We ran ωB97X-D3(BJ) on gaseous Co(EtCp)⁻ (quartet, anion of: (ethylcyclopentadienyl)cobalt) and found that its Hirshfeld charge of the cobalt atom is -0.37 e, its total Hirshfeld charge of the C2H5C5H4 fragment is -0.63 e, its Hirshfeld spin population ρ_spin(Co) is 2.77 and its Hirshfeld spin population on the ethylcyclopentadienyl ligand is 0.23. We ran ωB97X-D3(BJ) on gaseous CoCl2(NCMe)⁺ (quintet, cation of: (acetonitrile)dichlorocobalt) and found that its Hirshfeld charge of the cobalt atom is 0.57 e, its Hirshfeld charge on each Cl atom is 0.01 e, its Hirshfeld charge on the acetonitrile ligand is 0.40 e, its Hirshfeld spin population ρ_spin(Co) is 2.94, its Hirshfeld spin population per Cl atom is 0.49 and its Hirshfeld spin population on the acetonitrile ligand is 0.09. We ran ωB97X-D3(BJ) on gaseous Co(CO)(NO)⁻ (doublet, anion of: carbonyl(nitrosyl)cobalt) and found that its Hirshfeld charge of the cobalt atom is -0.14 e, its total Hirshfeld charge of the carbon monoxide ligand is -0.40 e, its Hirshfeld charge on the nitrosyl ligand is -0.46 e, its Hirshfeld spin population ρ_spin(Co) is -1.17, its unpaired spin population on the carbon monoxide ligand from Hirshfeld analysis is 0.56 and its Hirshfeld spin population on the nitrosyl ligand is 1.62. We ran ωB97X-D3(BJ) on gaseous Co(SiCl3)(CO)4 (name: tetracarbonyl(trichlorosilyl)cobalt) and found that its Hirshfeld charge of the cobalt atom is -0.10 e, its Hirshfeld charge on the trichlorosilyl ligand is -0.11 e, its least positive net Hirshfeld charge on one coordinated CO is 0.04 e and its most positive carbonyl ligand charge (Hirshfeld) is 0.08 e. We ran ωB97X-D3(BJ) on gaseous CoCl2(OH2)⁺ (quintet, cation of: aquadichlorocobalt) and found that its Hirshfeld charge of the cobalt atom is 0.56 e, its Hirshfeld charge on each Cl atom is 0.04 e, its Hirshfeld charge on the aqua ligand is 0.36 e, its Hirshfeld spin population ρ_spin(Co) is 2.92, its Hirshfeld spin population per Cl atom is 0.50 and its Hirshfeld spin population on the aqua ligand is 0.08. When gaseous Co(PF3)3⁻ (singlet, anion of: tris(trifluorophosphine)cobalt) is calculated with ωB97X-D3(BJ), the Hirshfeld charge of the cobalt atom is -0.28 e and the Hirshfeld charge on each trifluorophosphine ligand is -0.24 e. When gaseous CoCp(OH2)⁻ (doublet, rearranged, anion of: aqua(cyclopentadienyl)cobalt) is calculated with ωB97X-D3(BJ), the Hirshfeld charge of the cobalt atom is -0.01 e and the Hirshfeld spin population ρ_spin(Co) is 0.97. We ran ωB97X-D3(BJ) on gaseous CoCl⁻ (quartet, anion of: cobalt monochloride) and found that its Hirshfeld charge of the cobalt atom is -0.51 e, its Hirshfeld charge of the chlorine atom is -0.49 e, its Hirshfeld spin population ρ_spin(Co) is 2.91 and its Hirshfeld spin population ρ_spin(Cl) is 0.09. We ran ωB97X-D3(BJ) on gaseous CoOF⁻ (quartet, anion of: fluorooxocobalt) and found that its Hirshfeld charge of the cobalt atom is 0.03 e, its Hirshfeld charge of the oxygen atom is -0.60 e, its Hirshfeld charge of the fluorine atom is -0.43 e, its Hirshfeld spin population ρ_spin(Co) is 2.43, its Hirshfeld spin population ρ_spin(O) is 0.50 and its Hirshfeld spin population ρ_spin(F) is 0.07. When gaseous Co(iPr-amd) (name: (N,N'-diisopropylacetamidinato)cobalt) is calculated with ωB97X-D3(BJ), the Hirshfeld charge of the cobalt atom is 0.20 e, the Hirshfeld charge on the N,N'-diisopropylacetamidinato ligand is -0.20 e, the Hirshfeld spin population ρ_spin(Co) is 1.93 and the Hirshfeld spin population on the N,N'-diisopropylacetamidinato ligand is 0.07. When gaseous CoCp(CO)(N2)⁺ (doublet, cation of: carbonyl(cyclopentadienyl)(dinitrogen)cobalt) is calculated with ωB97X-D3(BJ), the Hirshfeld charge of the cobalt atom is 0.22 e, the Hirshfeld charge on the Cp ligand is 0.39 e, the total Hirshfeld charge of the carbon monoxide ligand is 0.19 e, the Hirshfeld charge on the dinitrogen ligand is 0.19 e, the Hirshfeld spin population ρ_spin(Co) is 1.00 and the Hirshfeld spin density on the cyclopentadienyl ligand is -0.02. We ran ωB97X-D3(BJ) on gaseous CoHF (name: fluorohydridocobalt) and found that its Hirshfeld charge of the cobalt atom is 0.52 e, its Hirshfeld charge of the hydrogen atom is -0.16 e, its Hirshfeld charge of the fluorine atom is -0.36 e, its Hirshfeld spin population ρ_spin(Co) is 2.90, its Hirshfeld spin population ρ_spin(H) is 0.00 and its Hirshfeld spin population ρ_spin(F) is 0.10. When gaseous CoClBr2⁺ (quartet, rearranged, cation of: dibromochlorocobalt) is calculated with ωB97X-D3(BJ), the Hirshfeld charge of the cobalt atom is 0.52 e, the Hirshfeld charge of the chlorine atom is -0.11 e, the Hirshfeld charge on each Br atom is 0.30 e, the Hirshfeld spin population ρ_spin(Co) is 2.70, the Hirshfeld spin population ρ_spin(Cl) is 0.21 and the Hirshfeld spin population per Br atom is 0.05. When gaseous Co(O)H (name: hydridooxocobalt) is calculated with ωB97X-D3(BJ), the Hirshfeld charge of the cobalt atom is 0.49 e, the Hirshfeld charge of the oxygen atom is -0.31 e, the Hirshfeld charge of the hydrogen atom is -0.18 e, the Hirshfeld spin population ρ_spin(Co) is 3.00, the Hirshfeld spin population ρ_spin(O) is 1.01 and the Hirshfeld spin population ρ_spin(H) is -0.01. When gaseous CoCp(C2H4)⁺ (quartet, cation of: (cyclopentadienyl)(ethylene)cobalt) is calculated with ωB97X-D3(BJ), the Hirshfeld charge of the cobalt atom is 0.43 e, the Hirshfeld charge on the Cp ligand is 0.24 e, the Hirshfeld group charge of the ethene (C2H4) moiety is 0.33 e, the Hirshfeld spin population ρ_spin(Co) is 2.53, the Hirshfeld spin density on the cyclopentadienyl ligand is 0.42 and the Hirshfeld spin population on the ethylene ligand is 0.05. When gaseous CoOCl⁺ (quartet, cation of: chlorooxocobalt) is calculated with ωB97X-D3(BJ) (remark: a ground state's spin is unsure), the Hirshfeld charge of the cobalt atom is 0.84 e, the Hirshfeld charge of the oxygen atom is 0.01 e, the Hirshfeld charge of the chlorine atom is 0.15 e, the Hirshfeld spin population ρ_spin(Co) is 2.06, the Hirshfeld spin population ρ_spin(O) is 0.91 and the Hirshfeld spin population ρ_spin(Cl) is 0.02. When gaseous CoCl2(NHMe2)⁻ (triplet, in loosely held pieces, anion of: dichloro(dimethylamine)cobalt) is calculated with ωB97X-D3(BJ), the Hirshfeld charge of the cobalt atom is -0.05 e, the lowest net atomic charge on Cl from Hirshfeld population analysis is -0.43 e, the maximum Hirshfeld partial charge among the Cl atoms is -0.40 e, the Hirshfeld spin population ρ_spin(Co) is 1.93 and the Hirshfeld spin population per Cl atom is 0.04. When gaseous CoCl2(C2H4)⁺ (quintet, cation of: dichloro(ethylene)cobalt) is calculated with ωB97X-D3(BJ) (remark: a ground state's spin is unsure), the Hirshfeld charge of the cobalt atom is 0.56 e, the Hirshfeld charge on each Cl atom is 0.03 e, the Hirshfeld group charge of the ethene (C2H4) moiety is 0.39 e, the Hirshfeld spin population ρ_spin(Co) is 2.92, the Hirshfeld spin population per Cl atom is 0.47 and the Hirshfeld spin population on the ethylene ligand is 0.15. We ran ωB97X-D3(BJ) on gaseous CoCl2(NCMe) (name: (acetonitrile)dichlorocobalt) and found that its Hirshfeld charge of the cobalt atom is 0.37 e, its Hirshfeld charge on each Cl atom is -0.33 e, its Hirshfeld charge on the acetonitrile ligand is 0.27 e, its Hirshfeld spin population ρ_spin(Co) is 2.69, its Hirshfeld spin population per Cl atom is 0.12 and its Hirshfeld spin population on the acetonitrile ligand is 0.05. When gaseous Co(OH)⁻ (quartet, anion of: hydroxocobalt) is calculated with ωB97X-D3(BJ), the Hirshfeld charge of the cobalt atom is -0.57 e, the OH group charge (Hirshfeld) is -0.43 e, the Hirshfeld spin population ρ_spin(Co) is 2.89 and the spin population (Hirshfeld) of the hydroxido ligand is 0.11. We ran ωB97X-D3(BJ) on gaseous CoCl2(NH2) (name: amidodichlorocobalt) and found that its Hirshfeld charge of the cobalt atom is 0.38 e, its Hirshfeld charge on each Cl atom is -0.22 e, its Hirshfeld charge of the amido ligand is 0.06 e, its Hirshfeld spin population ρ_spin(Co) is 2.85, its Hirshfeld spin population per Cl atom is 0.27 and its amido ligand spin population (Hirshfeld) is 0.61. When gaseous CoF⁻ (quartet, anion of: cobalt monofluoride) is calculated with ωB97X-D3(BJ), the Hirshfeld charge of the cobalt atom is -0.55 e, the Hirshfeld charge of the fluorine atom is -0.45 e, the Hirshfeld spin population ρ_spin(Co) is 2.91 and the Hirshfeld spin population ρ_spin(F) is 0.09. We ran ωB97X-D3(BJ) on gaseous Co(C2H4)⁻ (triplet, anion of: (ethylene)cobalt) (remark: a ground state's spin is unsure) and found that its Hirshfeld charge of the cobalt atom is -0.59 e, its Hirshfeld group charge of the ethene (C2H4) moiety is -0.41 e, its Hirshfeld spin population ρ_spin(Co) is 2.33 and its Hirshfeld spin population on the ethylene ligand is -0.33. When gaseous CoH2Cl⁻ (quartet, anion of: chlorodihydridocobalt) is calculated with ωB97X-D3(BJ), the Hirshfeld charge of the cobalt atom is -0.01 e, the Hirshfeld charge on each H atom is -0.25 e, the Hirshfeld charge of the chlorine atom is -0.49 e, the Hirshfeld spin population ρ_spin(Co) is 2.74, the Hirshfeld spin population per H atom is 0.08 and the Hirshfeld spin population ρ_spin(Cl) is 0.09.